YScAlN3 (space group Imm2, #44), (010) biaxial strain, ε = -3%; PET-OMat-S (machine-learned potential); E_strained − E_unstrained: 28.95 meV atom⁻¹; half-trace of the in-plane stress tensor (compression negative): -14.17 GPa
Sn3Ge5 (space group Cm), +2.25% shear strain between [010] and [100]; PET-OMat-S (machine-learned potential); E_strained − E_unstrained: 1.013 meV atom⁻¹; stress in shear: 0.508 GPa
HfZr2TiO8 (space group Pm, #6), (001) biaxial strain, ε = +2.4%; GGA-PBEsol; E_strained − E_unstrained: 7.999 meV atom⁻¹; half-trace of the in-plane stress tensor (compression negative): 4.788 GPa
rhombohedral elemental bismuth (space group R-3m, #166), under uniaxial strain of -3% in the [1-100] direction; GGA-PBEsol; E_strained − E_unstrained: 5.392 meV atom⁻¹; uniaxial stress (+ tensile, − compressive): -1.514 GPa
lanthanum yttriate (space group P-3m1, #164), (10-10) biaxial strain, ε = -0.5%; MACE-MPA-0 (machine-learned potential); E_strained − E_unstrained: 0.127 meV atom⁻¹; half-trace of the in-plane stress tensor (compression negative): -0.273 GPa
CaB2PtO6 (space group R-3, #148), (10-10) biaxial strain, ε = +1%; GGA-PBE; E_strained − E_unstrained: 1.134 meV atom⁻¹; half-trace of the in-plane stress tensor (compression negative): 1.959 GPa
lanthanum copper oxyselenide (space group P4/nmm, #129), +3% (001) biaxial strain, out-of-plane dimension fixed; PET-MAD-S 1.6 (machine-learned potential); E_strained − E_unstrained: 18.74 meV atom⁻¹; half-trace of the in-plane stress tensor (compression negative): 5.176 GPa
Sr3ZrTi2O9 (space group P4/mmm, #123), (110) biaxial strain, ε = +2%; r²SCAN; E_strained − E_unstrained: 10.46 meV atom⁻¹; half-trace of the in-plane stress tensor (compression negative): 6.601 GPa
TaNbO5 (space group P2/m, #10), +3.38% [010]/[100] shear strain; GGA-PBEsol; E_strained − E_unstrained: 1.564 meV atom⁻¹; stress in shear: 1.959 GPa
zirconium diphosphide (space group Pnma, #62), uniaxial strain ∥ [010]: -1.5%, transverse dimensions constant; GGA-PBEsol; E_strained − E_unstrained: 2.742 meV atom⁻¹; uniaxial stress (+ tensile, − compressive): -3.598 GPa
ordered ZnS0.5Se0.5 (space group P-4m2, #115), under uniaxial strain of +1.2% in the [001] direction; DFT-LDA; E_strained − E_unstrained: 0.537 meV atom⁻¹; uniaxial stress (+ tensile, − compressive): 0.719 GPa
PbGa2O4 (space group Cc, #9), (001) biaxial strain, ε = +0.75%; PET-OMat-S (machine-learned potential); E_strained − E_unstrained: 0.699 meV atom⁻¹; half-trace of the in-plane stress tensor (compression negative): 0.934 GPa
PbSnTe2 (space group Pmma, #51), (001) biaxial strain, ε = -0.5%; GGA-PBEsol; E_strained − E_unstrained: 0.311 meV atom⁻¹; half-trace of the in-plane stress tensor (compression negative): -0.299 GPa
CdZn2S3 (space group Imm2), -0.5% biaxial strain in the (100) plane; GGA-PBE; E_strained − E_unstrained: 0.628 meV atom⁻¹; half-trace of the in-plane stress tensor (compression negative): -0.591 GPa
Cs2PtC2 (space group P-3m1, #164), under uniaxial strain of +3% in the [0001] direction; GGA-PBEsol; E_strained − E_unstrained: 20.39 meV atom⁻¹; uniaxial stress (+ tensile, − compressive): 7.403 GPa
ordered In0.5Ga0.5P (space group P3m1, #156), (0001) biaxial strain, ε = -1.6%; GGA-PBEsol; E_strained − E_unstrained: 6.124 meV atom⁻¹; half-trace of the in-plane stress tensor (compression negative): -2.686 GPa
GST-124, two-dimensional crystal, under an in-plane biaxial strain of +1.5%; PET-OMAD-S (machine-learned potential); E_strained − E_unstrained: 2.393 meV atom⁻¹; mean in-plane 2D stress (positive = tensile): 1.130 N/m
ordered Ga0.5Al0.5P (space group P-4m2, #115), under uniaxial strain of -0.75% in the [001] direction; GFN1-xTB (tight binding); E_strained − E_unstrained: 0.269 meV atom⁻¹; uniaxial stress (+ tensile, − compressive): -0.517 GPa
ordered MgS0.5Se0.5 (space group P-4m2, #115), under uniaxial strain of -1% in the [110] direction; GGA-PBEsol; E_strained − E_unstrained: 0.196 meV atom⁻¹; uniaxial stress (+ tensile, − compressive): -0.247 GPa
ordered Sc0.5Al0.5N (space group P4/mmm, #123), (001) biaxial strain, ε = -1%; PET-MAD-S 1.6 (machine-learned potential); E_strained − E_unstrained: 3.016 meV atom⁻¹; half-trace of the in-plane stress tensor (compression negative): -4.989 GPa
WMoO6 (space group Imma), +1.5% uniaxial strain along [010], other dimensions held; GGA-PBEsol; E_strained − E_unstrained: 4.411 meV atom⁻¹; uniaxial stress (+ tensile, − compressive): 7.373 GPa
Sn5Ge6Si3 (space group R3m, #160), (0001) biaxial strain, ε = -1%; GFN1-xTB (tight binding); E_strained − E_unstrained: 1.758 meV atom⁻¹; half-trace of the in-plane stress tensor (compression negative): -1.106 GPa
Sb3As (space group R-3m, #166), +3% (0001) biaxial strain, out-of-plane dimension fixed; DFT-LDA; E_strained − E_unstrained: 20.23 meV atom⁻¹; half-trace of the in-plane stress tensor (compression negative): 3.714 GPa
RuNiAl4 (space group I4/mmm, #139), (001) biaxial strain, ε = -1.5%; PET-OMat-S (machine-learned potential); E_strained − E_unstrained: 6.206 meV atom⁻¹; half-trace of the in-plane stress tensor (compression negative): -4.102 GPa
Y3CdAlS7 (space group P6_3, #173), (0001) biaxial strain, ε = +1.5%; GGA-PBE (remark: doubtful: it includes the strain energy of another functional's geometry); E_strained − E_unstrained: -3.149 meV atom⁻¹
Ce3ZrO8 (space group C2/m, #12), (100) biaxial strain, ε = +1.5%; GGA-PBEsol; E_strained − E_unstrained: 4.369 meV atom⁻¹; half-trace of the in-plane stress tensor (compression negative): 3.645 GPa
MgHgZnS3 (space group P3m1), -1.6% biaxial strain in the (0001) plane; MACE-MPA-0 (machine-learned potential); E_strained − E_unstrained: 3.710 meV atom⁻¹; half-trace of the in-plane stress tensor (compression negative): -1.599 GPa
RbZn4As3 (space group P4/mmm), -0.8% uniaxial strain along [110]; rev-vdW-DF2; E_strained − E_unstrained: 0.170 meV atom⁻¹; uniaxial stress (+ tensile, − compressive): -0.312 GPa
ordered Hg0.375Zn0.625S (space group Pm, #6), uniaxial strain ∥ [010]: +3%, transverse dimensions constant; PET-OMAD-S (machine-learned potential); E_strained − E_unstrained: 5.704 meV atom⁻¹; uniaxial stress (+ tensile, − compressive): 2.805 GPa
SrPbTi2O6 (space group P4/mmm, #123), (001) biaxial strain, ε = -0.5%; MACE-MPA-0 (machine-learned potential); E_strained − E_unstrained: 0.638 meV atom⁻¹; half-trace of the in-plane stress tensor (compression negative): -1.668 GPa
trizinc diphosphide (space group Ia-3, #206), (001) biaxial strain, ε = +2%; PET-MAD-S 1.6+D3(BJ) (machine-learned potential); E_strained − E_unstrained: 4.748 meV atom⁻¹; half-trace of the in-plane stress tensor (compression negative): 2.129 GPa
CdZn3S2Se2 (space group P3m1, #156), (0001) biaxial strain, ε = -1.2%; Stillinger-Weber (force field); E_strained − E_unstrained: 2.685 meV atom⁻¹; half-trace of the in-plane stress tensor (compression negative): -1.615 GPa